Formula & Symmetry & System & Method & Remark & Result & measured \\
\hline
intermetallic PtAu5Ag4 & P4/mmm & - & DFT (LDA) & - & density of electronic states g(E) within roughly 0.2 eV on either side of the Fermi level 0.302 states/eV per atom & - \\
CdGeAs2 & P-4m2 & - & DFT (r2SCAN) & - & density of electronic states g(E) within roughly 0.4 eV on either side of the Fermi level 0.185 states/eV per atom & - \\
indium gallium nitride (In2GaN3) & P-4m2 & neutral V_N (site 1 of 3), 48-atom cell, from the pure elements & r²SCAN+D4 & - & formation enthalpy 2.46 eV & - \\
RuPtGa2 & P4/mmm & - & DFT (LDA) & - & density of electronic states g(E) within roughly 0.4 eV on either side of the Fermi level 0.318 states/eV per atom & - \\
vanadium manganese telluride (VMn3Te8) & - & neutral vanadium antisite on the manganese site in a sheet, 36-atom cell & DFT (PBEsol) & doubtful & net spin magnetisation per cell 25.96 μ_B & - \\
scandium ruthenium germanide (ScRu2Ge2) & I4/mmm & neutral V_Ru, 25-atom cell, from the pure elements & r²SCAN+SOC & - & formation enthalpy 1.11 eV & - \\
cubic diamond (C) & - & - & rev-vdW-DF2 & - & calculated widest band gap in the vicinity of the Fermi level 4.535 eV; calculated occupied-unoccupied gap 4.535 eV & band gap 5.5 eV (diamond, 300 K) \\
ordered Sc0.5Al0.5N & P4/nmm & (110) surface plane, 10.8 Å film & DFT (PBEsol) & - & ionization energy 3.80 eV & - \\